r2SCAN+rVV10 gives NaW2O2F9 (space group No. 13) an electrons per atom (filled shells, W 5d) of 2.9, a band centre from the valence band top (filled shells, W 5d) of -3.76 eV, an electrons per atom (filled shells, O 2p) of 4.5, a band centre from the valence band top (filled shells, O 2p) of -0.97 eV, an electrons per atom (filled shells, F 2p) of 5.5 and a band centre from the valence band top (filled shells, F 2p) of -2.46 eV.

r²SCAN predicts that ordered Ba0.5Sr0.5Pd5 (space group No. 47) has an interband ε2 (3 eV) of 9.5 and an interband ε2 (5 eV) of 5.1.

r2SCAN+U predicts that the strontium iron tin oxide Sr3Fe2SnO9 (space group No. 164) has a reflectance (450 nm) of 21 %, a reflectance (550 nm) of 12 %, a reflectance (633 nm) of 19 % and a reflectance (650 nm) of 22 %.

r2SCAN+rVV10 predicts that antifluorite (NH4)2ReBr6 has a net moment of 0.00 μB/atom.